{"formula": "AlH3 adsorbed on Al-terminated γ-TiAl(110)", "xc": "RPBE//rev-vdW-DF2", "remark": "the same calculation in rev-vdW-DF2 missed its lab check on binding energies", "adsorption Gibbs free energy ΔG_ads(T, p) at T = 200 °C and p = 10 Pa, harmonic approximation [eV]": -0.38, "adsorption Gibbs free energy ΔG_ads(T, p) at T = 300 °C and p = 10 Pa, harmonic approximation [eV]": -0.13, "adsorption Gibbs free energy ΔG_ads(T, p) at T = 400 °C and p = 10 Pa, harmonic approximation [eV]": 0.11}
{"formula": "H2 adsorbed on Co(0001)", "xc": "optB88-vdW//rev-vdW-DF2", "remark": "the same calculation in rev-vdW-DF2 missed its lab check on binding energies", "adsorption Gibbs free energy ΔG_ads(T, p) at T = 200 °C and p = 10 Pa, harmonic approximation [eV]": 0.72, "adsorption Gibbs free energy ΔG_ads(T, p) at T = 300 °C and p = 10 Pa, harmonic approximation [eV]": 0.91, "adsorption Gibbs free energy ΔG_ads(T, p) at T = 400 °C and p = 10 Pa, harmonic approximation [eV]": 1.10}
{"formula": "Ru(EtCp)(dmpd) adsorbed on Ru(0001)", "case": "dmpd: 2,4-dimethylpentadienyl", "xc": "rev-vdW-DF2", "remark": "this method missed its lab check on binding energies; an adsorbed state has a lower form, perhaps behind a barrier", "adsorption Gibbs free energy ΔG_ads(T, p) at T = 200 °C and p = 10 Pa, harmonic approximation [eV]": -0.23, "adsorption Gibbs free energy ΔG_ads(T, p) at T = 300 °C and p = 10 Pa, harmonic approximation [eV]": 0.05, "adsorption Gibbs free energy ΔG_ads(T, p) at T = 400 °C and p = 10 Pa, harmonic approximation [eV]": 0.31}
{"formula": "CH3CHCH2 adsorbed on Ir(211)", "xc": "r2SCAN+rVV10//rev-vdW-DF2", "remark": "the same calculation in rev-vdW-DF2 missed its lab check on binding energies", "adsorption Gibbs free energy ΔG_ads(T, p) at T = 200 °C and p = 10 Pa, harmonic approximation [eV]": -0.99, "adsorption Gibbs free energy ΔG_ads(T, p) at T = 300 °C and p = 10 Pa, harmonic approximation [eV]": -0.72, "adsorption Gibbs free energy ΔG_ads(T, p) at T = 400 °C and p = 10 Pa, harmonic approximation [eV]": -0.46}
{"formula": "SiHCl3 on Mo(111)", "xc": "optB88-vdW//rev-vdW-DF2", "remark": "the same calculation in rev-vdW-DF2 missed its lab check on binding energies; some starts fell apart, so it may be short-lived", "adsorption Gibbs free energy ΔG_ads(T, p) at T = 200 °C and p = 10 Pa, harmonic approximation [eV]": 0.38, "adsorption Gibbs free energy ΔG_ads(T, p) at T = 300 °C and p = 10 Pa, harmonic approximation [eV]": 0.61, "adsorption Gibbs free energy ΔG_ads(T, p) at T = 400 °C and p = 10 Pa, harmonic approximation [eV]": 0.84}
{"formula": "Al(acac)(CH3)2 adspecies on the (110) surface of Al/Co-terminated CoAl", "case": "acac: acetylacetonate", "xc": "optB88-vdW//rev-vdW-DF2", "remark": "the same calculation in rev-vdW-DF2 missed its lab check on binding energies", "adsorption Gibbs free energy ΔG_ads(T, p) at T = 200 °C and p = 10 Pa, harmonic approximation [eV]": -0.16, "adsorption Gibbs free energy ΔG_ads(T, p) at T = 300 °C and p = 10 Pa, harmonic approximation [eV]": 0.20, "adsorption Gibbs free energy ΔG_ads(T, p) at T = 400 °C and p = 10 Pa, harmonic approximation [eV]": 0.56}
{"formula": "MoOCl4* on Si-terminated t-MoSi2(112)", "xc": "optB88-vdW//rev-vdW-DF2", "remark": "the same calculation in rev-vdW-DF2 missed its lab check on binding energies; the surface itself rearranges", "adsorption Gibbs free energy ΔG_ads(T, p) at T = 200 °C and p = 10 Pa, harmonic approximation [eV]": -1.63, "adsorption Gibbs free energy ΔG_ads(T, p) at T = 300 °C and p = 10 Pa, harmonic approximation [eV]": -1.36, "adsorption Gibbs free energy ΔG_ads(T, p) at T = 400 °C and p = 10 Pa, harmonic approximation [eV]": -1.10}
{"formula": "CH3Cl adsorbate on the Si/Ti-terminated Ti5Si3(0001) facet", "xc": "optB88-vdW//rev-vdW-DF2", "remark": "the same calculation in rev-vdW-DF2 missed its lab check on binding energies; the program warned about an electronic state; some starts fell apart, so it may be short-lived", "adsorption Gibbs free energy ΔG_ads(T, p) at T = 200 °C and p = 10 Pa, harmonic approximation [eV]": 0.32, "adsorption Gibbs free energy ΔG_ads(T, p) at T = 300 °C and p = 10 Pa, harmonic approximation [eV]": 0.54, "adsorption Gibbs free energy ΔG_ads(T, p) at T = 400 °C and p = 10 Pa, harmonic approximation [eV]": 0.75}
{"formula": "H2O adsorbate on the Ni/Si-terminated NiSi(111) facet", "xc": "r2SCAN+rVV10//rev-vdW-DF2", "remark": "the same calculation in rev-vdW-DF2 missed its lab check on binding energies", "adsorption Gibbs free energy ΔG_ads(T, p) at T = 200 °C and p = 10 Pa, harmonic approximation [eV]": 0.33, "adsorption Gibbs free energy ΔG_ads(T, p) at T = 300 °C and p = 10 Pa, harmonic approximation [eV]": 0.55, "adsorption Gibbs free energy ΔG_ads(T, p) at T = 400 °C and p = 10 Pa, harmonic approximation [eV]": 0.77}
{"formula": "CH3C(CH2)NH2 adsorbed on δ-Ni2Si(100) (b < a < c setting) with Ni termination", "xc": "r2SCAN+rVV10//rev-vdW-DF2", "remark": "the same calculation in rev-vdW-DF2 missed its lab check on binding energies", "adsorption Gibbs free energy ΔG_ads(T, p) at T = 200 °C and p = 10 Pa, harmonic approximation [eV]": -0.72, "adsorption Gibbs free energy ΔG_ads(T, p) at T = 300 °C and p = 10 Pa, harmonic approximation [eV]": -0.43, "adsorption Gibbs free energy ΔG_ads(T, p) at T = 400 °C and p = 10 Pa, harmonic approximation [eV]": -0.15}
{"formula": "Al(CH3CH(CH2)CH3)2(Me-amd) adsorbate on the (Al,Sc)-terminated Al3Sc(111) slab", "case": "Me-amd: N,N'-dimethylacetamidinate", "xc": "r2SCAN+rVV10//rev-vdW-DF2", "remark": "the same calculation in rev-vdW-DF2 missed its lab check on binding energies", "adsorption Gibbs free energy ΔG_ads(T, p) at T = 200 °C and p = 10 Pa, harmonic approximation [eV]": 0.09, "adsorption Gibbs free energy ΔG_ads(T, p) at T = 300 °C and p = 10 Pa, harmonic approximation [eV]": 0.44, "adsorption Gibbs free energy ΔG_ads(T, p) at T = 400 °C and p = 10 Pa, harmonic approximation [eV]": 0.78}
{"formula": "CH4 adsorbed on Rh(111)", "xc": "r2SCAN+rVV10//rev-vdW-DF2", "remark": "the same calculation in rev-vdW-DF2 missed its lab check on binding energies; the slab's lower magnetic state isn't used", "adsorption Gibbs free energy ΔG_ads(T, p) at T = 200 °C and p = 10 Pa, harmonic approximation [eV]": 0.59, "adsorption Gibbs free energy ΔG_ads(T, p) at T = 300 °C and p = 10 Pa, harmonic approximation [eV]": 0.74, "adsorption Gibbs free energy ΔG_ads(T, p) at T = 400 °C and p = 10 Pa, harmonic approximation [eV]": 0.89}